Computed values

We ran DFT-HSE06 on N_C near the interface of SiO₂ with the polar (0001) and (000-1) faces of 4H-SiC (3.9 Å into the 4H-SiC from interface 1, the Si face, (0001), of 4H-SiC against SiO2, at a site bonded to 4 Si) (remark: one site in one model; one charge is only metastable; this method missed its lab check) and found that its +1/-1 CTL referenced to the 4H-SiC VBM is 3.18 eV, its energy of the 4H-SiC CBM above the +1/-1 transition level is -0.05 eV, its thermodynamic charge-state transition energy (+1/-1) measured from the valence band top of amorphous SiO₂ is 5.31 eV and its depth of the (+1/-1) defect level below the conduction band edge of amorphous SiO₂ is 2.16 eV.